Calculated properties

LaGaTeSe (Pm)
functional: DFT-PBEsol
cell volume per atom: 26 Å3/atom